{"compound": "(100)-oriented tetragonal Ir₂Si₂Sr surface", "space_group": "I4/mmm", "system": "16.4 Å thin film", "method": "PBEsol", "near-Fermi-level density of states (DOS, window half-width ≈ 0.2 eV) [states/eV per atom]": 0.424}
{"compound": "(010)-oriented monoclinic Pt₆Rh₂Ru surface", "space_group": "C2/m", "system": "5.8 Å thin film", "method": "HSE06", "near-Fermi-level density of states (DOS, window half-width ≈ 0.2 eV) [states/eV per atom]": 1.066}
{"compound": "Fe5Ir", "space_group": "P4/mmm", "system": "(101) surface, 10.7 Å film", "method": "r²SCAN+rVV10", "near-Fermi-level density of states (DOS, window half-width ≈ 0.2 eV) [states/eV per atom]": 0.563, "spin polarisation near the Fermi level [%]": -40.03, "maximum local spin moment [μ_B]": 3.306}
{"compound": "(112̄0)-oriented hexagonal CoMoRu₄ surface", "space_group": "P6̄m2", "system": "4.0 Å thin film", "method": "r2SCAN", "near-Fermi-level density of states (DOS, window half-width ≈ 0.2 eV) [states/eV per atom]": 1.010, "spin polarisation near the Fermi level [%]": 2.39, "maximum local spin moment [μ_B]": 2.115}
{"compound": "(001)-oriented monoclinic Mo₄TaTi₂W₂ surface", "space_group": "C2/m", "system": "6.7 Å thin film", "method": "HSE06", "near-Fermi-level density of states (DOS, window half-width ≈ 0.2 eV) [states/eV per atom]": 0.821}
{"compound": "(100)-oriented ThCr2Si2-type Co₂RbSe₂ surface", "system": "7.6 Å thin film", "method": "PBEsol", "near-Fermi-level density of states (DOS, window half-width ≈ 0.2 eV) [states/eV per atom]": 0.826, "maximum local spin moment [μ_B]": 0.000, "spin polarisation near the Fermi level [%]": -66.42}
{"compound": "(010)-oriented orthorhombic MoTa₂Ti surface", "space_group": "Immm", "system": "6.9 Å thin film", "method": "MS-B86bl", "near-Fermi-level density of states (DOS, window half-width ≈ 0.2 eV) [states/eV per atom]": 1.229}
{"compound": "tetragonal CoGa₄Rh₃", "space_group": "P4/mmm", "method": "HSE06", "near-Fermi-level density of states (DOS, window half-width ≈ 0.2 eV) [states/eV per atom]": 0.173, "spin polarisation near the Fermi level [%]": 35.43, "maximum local spin moment [μ_B]": 1.457}
{"compound": "(100)-oriented triclinic Al₂Cu₈Ga surface", "space_group": "P1̄", "system": "10.6 Å thin film", "method": "LDA", "near-Fermi-level density of states (DOS, window half-width ≈ 0.2 eV) [states/eV per atom]": 0.332}
{"compound": "MoRh3Zn2", "space_group": "P4/mmm", "method": "LDA", "near-Fermi-level density of states (DOS, window half-width ≈ 0.2 eV) [states/eV per atom]": 0.629}
{"compound": "tetragonal Al₅Co₄Pd", "space_group": "P4/mmm", "method": "r²SCAN+rVV10", "near-Fermi-level density of states (DOS, window half-width ≈ 0.2 eV) [states/eV per atom]": 0.302}
{"compound": "Ag2TeS", "space_group": "Cmc21", "method": "HSE06", "near-Fermi-level density of states (DOS, window half-width ≈ 0.2 eV) [states/eV per atom]": 0.031}